First-principles data

## the aqueous cleavage of the Si-Si bond of Si(OH)-Si at a corner of a ten-atom cage cut from silicon and capped with H, as on a (111) face (a cluster model of silicon) by F⁻, 3 further explicit waters, etchant at 1 mol/L, associative path
PBE0-D3(BJ)/SMD//B3LYP-D4 results
remark: this method missed its lab check; the change with temperature is unreliable
log10 of the Eyring rate per bond in s⁻¹ (80 °C, 1 mol/L of etchant): 0.9

## amorphous TiO2 with 4.1 OH/nm², reaction [C4H10O3P]H* + HfCl4 → [C4H10O3P]HfCl3* + HCl at a full inhibitor layer of butylphosphonic acid (bound by BuPO3H2 + OH* → PC4H10O3* + H2O; 3.4 per nm²), 1.46 nm² supercell
optB88-vdW//r²SCAN+rVV10 results
remark: not checked against measurements; one patch of a glass that a learned potential made
reaction energy (from the separated reactants to the separated products): -0.79 eV

## gaseous HCl, 10 Pa in N2 carrier gas at 100 Pa
unimolecular rate theory on ωB97M-V//PBE0-D3(BJ) results
remark: this method missed its lab check on main-group rates
log10 of an upper bound on the total one-step unimolecular decomposition rate in s⁻¹ (100 °C): -52.8
log10 of an upper bound on the total one-step unimolecular decomposition rate in s⁻¹ (200 °C): -40.2
log10 of an upper bound on the total one-step unimolecular decomposition rate in s⁻¹ (300 °C): -32.0
log10 of an upper bound on the total one-step unimolecular decomposition rate in s⁻¹ (400 °C): -26.3

## amorphous In-Ga-Zn oxide (In:Ga:Zn = 1:1:2), O atom (bonded to 1 In and 2 Zn; 2.71 Å from the defect) at an O vacancy holding two H (charge +2; as one H on metal and a hydroxyl; the missing O was bonded to 2 In and 2 Zn; nearest metals Zn at 1.8 Å, In at 2.1 Å, In at 2.4 Å, Zn at 3.0 Å and Ga at 3.4 Å)
DFT (r2SCAN) results
remark: not checked against measurements; a learned potential made the glass; without the cell's charged background, about 0.2 eV higher per unit of positive charge; with the core hole its sign may differ
initial-state O 1s binding-energy shift (relative to its element's mean in the defect-free film): -0.69 eV
initial-state O 1s binding-energy shift (relative to the same atom without the defect): -0.02 eV

## bulk solid Mn(C5H5)(CO)3, molecular crystal in the P21/c structure, primitive cell of 4 formula units
r²SCAN-D4//rev-vdW-DF2 results
remark: the same calculation in rev-vdW-DF2 missed its lab check on differences between like compounds; melting and decomposition are ignored; this method overstates metal-organics' vapor pressures, on average over tenfold; a very soft mode may overstate the entropy and pressure
log10 of the vapor pressure in Pa (0 °C): 1.0
log10 of the vapor pressure in Pa (25 °C): 2.2
log10 of the vapor pressure in Pa (50 °C): 3.2
log10 of the vapor pressure in Pa (100 °C): 4.7
sublimation temperature at a vapor pressure of 1 Torr: 297 K

## F/Si(100)-(2×1) with F-Si-Si-F dimers, etch step (*Si)2(*SiF)Si• + HCl(g) → (*Si)2(*SiF)SiCl + H(g) (the dangling bond taking Cl from HCl), 1.18 nm² surface cell
transition-state theory on HSE06-D3(BJ)//r²SCAN+rVV10 with a CCSD(T) cluster correction results
remark: this method missed its lab check on barriers; semilocal DFT tends to lower or remove radicals' barriers
log10 of the rate of crossing the barrier in s⁻¹ (from the gas at 1 Torr, per free site, 25 °C): -9.9
log10 of the rate of crossing the barrier in s⁻¹ (from the gas at 1 Torr, per free site, 250 °C): -3.9
log10 of the rate of crossing the barrier in s⁻¹ (from the gas at 1 Torr, per free site, 600 °C): -0.5
log10 of the rate constant of crossing the barrier in s⁻¹ (from the adsorbed state, 25 °C): -4.3
log10 of the rate constant of crossing the barrier in s⁻¹ (from the adsorbed state, 250 °C): 3.3

## transition state for the gas-phase protolysis reaction RhCl(CO)2 + HCOOH → Rh(HCOO)(CO)2 + HCl, singlet reaction channel
ωB97X-D3(BJ) results
magnitude of the imaginary frequency: 120 cm-1
total Hirshfeld charge on the first reactant's atoms: 0.19 e

## gas-phase reaction Ge(dmamp)2 + NH3 → Ge(NH2)(dmamp) + Hdmamp, dmamp: 1-dimethylamino-2-methyl-2-propoxo
ωB97M-V//PBE0-D3(BJ) results
remark: not checked against measurements; the barrier from the reactants' complex may be much higher
activation enthalpy at 298 K (one step, from separated reactants): 92.6 kJ/mol
Gibbs energy of activation at 298 K and 1 bar (one step, from separated reactants): 135 kJ/mol
Gibbs energy of activation at 500 K and 1 bar (one step, from separated reactants): 166 kJ/mol
Gibbs energy of activation at 700 K and 1 bar (one step, from separated reactants): 197 kJ/mol

## intermetallic La3Sn5 (space group Cmcm), r2SCAN-relaxed structure, b < a < c
r²SCAN+SOC results
mean Fermi velocity: 3.14 ×10⁵ m/s

## amorphous In-Ga-Zn oxide (In:Ga:Zn = 4:1:1), In atom (neighbours O at 2.06, 2.10, 2.10, 2.14 and 2.29 Å; nearest metal Ga at 3.06 Å; 5.05 Å from the defect) at an O vacancy (charge +1; the missing O was bonded to 4 In; nearest metals In at 2.2 Å, In at 2.3 Å, In at 2.5 Å, In at 2.7 Å and Ga at 3.3 Å)
DFT (r2SCAN) results
remark: a learned potential made the glass; it may ionize in a larger cell; this form is never the stable one in HSE06
net s spin on the atom (in its PAW sphere): 0.006 electrons
net p spin on the atom (in its PAW sphere): 0.003 electrons
net d spin on the atom (in its PAW sphere): 0.000 electrons

## monoclinic HfO2(010) between Mo(110) electrodes, Mo atom (bonded to 10 Mo at 2.59 to 3.26 Å and 2 Hf at 2.96 to 3.55 Å; in the electrode's outer plane) in a stack
DFT (r2SCAN) results
remark: one small model of the interface
Bader charge of Mo (ground state): -0.34 e

## loss of one O atom from adsorbed MoO2Cl2 to the Mo(110) surface, leaving MoOCl2* and O*, at a chlorine precoverage of 8.0 atoms per nm², surface cell area 1.12 nm²
harmonic transition-state theory on rev-vdW-DF2 results
remark: this method missed its lab check on clean surfaces' barriers; the layer rearranges into a higher form than its reference, and a lower one may exist; the saddle has no imaginary mode on a rigid slab; may be too fast, as any rise to the separated fragments isn't counted
log10 of the forward rate constant in s⁻¹ (200 °C): 4.3
log10 of the forward rate constant in s⁻¹ (300 °C): 5.8
log10 of the forward rate constant in s⁻¹ (400 °C): 6.8

## the gas-phase dissociative electron attachment e⁻ + Ru(O)H → RuO + H⁻
PBE0-D3(BJ)//ωB97X-D3(BJ) results
remark: not checked against measurements
thermochemical threshold energy at 0 K: 2.10 eV

## intermediate of the gas-phase oxidative addition Ru(dmbd)(CO)2 + H2 → RuH2(dmbd)(CO)2, singlet, with both the old and the new bonds; dmbd: 2,3-dimethylbutadiene
PBE0-D3(BJ)//ωB97X-D3(BJ) results
remark: not checked against measurements
enthalpy at 298 K relative to the separated reactants: -75.4 kJ/mol

## an isolated pair of neutral Sc and Ag atoms, lowest electronic state found, relative to the separate atoms
scalar-relativistic ωB97M-V results
remark: not checked against measurements
interaction energy (1.2 Å apart): 53.14 eV
interaction energy (1.3 Å apart): 34.96 eV
interaction energy (1.4 Å apart): 22.99 eV
interaction energy (1.5 Å apart): 15.10 eV
interaction energy (1.6 Å apart): 9.880 eV
interaction energy (1.8 Å apart): 4.075 eV

## two-step Ir-on-Ir(111) thermal ALD (pulse order [CpIr(CO)2] → O3), doses: 10 Pa for 2 s then 100 Pa for 10 s, with 5 s purges
a mean-field microkinetic model on optB88-vdW//rev-vdW-DF2 (worse than guessing on published processes) results
remark: this model missed its lab check; the precursor already loosens a ligand as it lands; the model has no sink for the precursor's carbon, so any that stays limits growth; saturation is unsure, as dense layers rebuild the surface; self-limited growth; the outcome rests on a by-product's vapour pressure, which is very unsure
net Ir growth per cycle (400 °C): 2.4 atoms/nm²